Simulation summary

When the gas-phase reaction of RhCl3 with HN(CH3)2 to form Rh(N(CH3)2)Cl2 by proton transfer and HCl elimination is calculated with r2SCAN-D4//ωB97X-D3(BJ) (remark: the same calculation in ωB97M-V missed its lab check on activation energies; a ground state's spin is unsure), the H(TS) − H(separated reactants) at 298 K on the triplet (S = 1) surface is -47.0 kJ/mol.
We ran PBE0-D3(BJ)//ωB97X-D3(BJ) on the gas-phase silylation HfI4 + Si2Cl6 → Hf(SiCl3)I3 + SiCl3I (remark: not checked against measurements) and found that its enthalpy of the singlet transition state relative to the separated reactants at 298 K is 169.9 kJ/mol.
We ran PBE0-D3(BJ)//ωB97X-D3(BJ) on the gas-phase abstraction Rh(EtCp)(cod) + OH → Rh(cyclo[C(CHCH3)CHCHCHCH])(cod) + H2O (cod: 1,5-cyclooctadiene) (remark: the same calculation in ωB97M-V missed its lab check on activation energies) and found that its doublet TS enthalpy relative to isolated reactants (T = 298 K) is -37.0 kJ/mol.
We ran CCSD(T)//ωB97X-D3(BJ) on the gas-phase addition reaction of WOCl4 with HF giving W(OH)Cl4F (remark: not checked against measurements; its basis overbinds saddles with such heavy atoms, so the barrier is probably too low) and found that its enthalpy of the singlet transition state relative to the separated reactants at 298 K is 90.3 kJ/mol.
We ran r2SCAN-D4//ωB97X-D3(BJ) on the gas-phase reaction of PtCl2(CO)2 with PH3 giving the oxidative-addition product PtH(PH2)Cl2(CO)2 (remark: the same calculation in ωB97M-V missed its lab check on activation energies) and found that its enthalpy of the singlet transition state relative to the separated reactants at 298 K is 128.5 kJ/mol.
We ran PW6B95-D3(BJ)//ωB97X-D3(BJ) on the oxidative addition of CH3CH2I to Rh(C2H4)2(acac) in the gas phase, giving Rh(C2H4)2(C2H5)(acac)I (acac: acetylacetonate) (remark: the same calculation in ωB97M-V missed its lab check on activation energies; backside and radical paths weren't searched) and found that its enthalpy of the singlet transition state relative to the separated reactants at 298 K is 129.6 kJ/mol.
We ran PW6B95-D3(BJ)//ωB97X-D3(BJ) on the gas-phase protolysis AlH(CH3O)(CH3) + CH3OH → AlH(CH3O)2 + CH4 (remark: the same calculation in ωB97M-V missed its lab check on activation energies) and found that its enthalpy of the singlet transition state relative to the separated reactants at 298 K is -12.2 kJ/mol.
When the gas-phase protolysis Ir(acac)(CO)2 + (CH3)2NNH2 → Ir(CH3N(CH3)NH)(CO)2 + Hacac (Hacac: acetylacetone (enol), acac: acetylacetonate) is calculated with PW6B95-D3(BJ)//ωB97X-D3(BJ) (remark: the same calculation in ωB97M-V missed its lab check on activation energies; the saddle lies below the separated products), the enthalpy of the singlet transition state relative to the separated reactants at 298 K is 61.7 kJ/mol.